Calculated properties

single calcium adatom on suspended monolayer WSe2 (1H polytype) without defects (at the relaxed adatom position) was studied in r²SCAN+rVV10 (remark: the spin state depends on the k-mesh), where its local magnetic moment on the Ca atom from Hirshfeld partitioning equals 0.67 μB and its net spin moment equals 0 μB.